Simulation summary

Al4AgCo2 in #160 by EAM (force field) (remark: doubtful: it relaxed to a cell whose proportions differ from the given one's by over 8%) → lowest zone-center optical phonon frequency (negative if imaginary) 48.43 cm⁻¹
TaAs in Cmcm by PBEsol → N(E) within ~0.4 eV of EF 0.460 states/eV per atom
SnGe6Se3Te4 in #8, neutral tellurium-site vacancy (V_Te) (site 1 of 4), 42-atom cell, from the pure elements by r2SCAN+SOC (remark: doubtful: it includes the strain energy of another functional's geometry) → defect formation enthalpy ΔHf 2.28 eV
Al3Cu2NiScY2 in #38, substitutional gold on the copper site (Au_Cu), 1 in 8 by r2SCAN+SOC (remark: doubtful: it includes the strain energy of another functional's geometry) → substitution energy -1.24 eV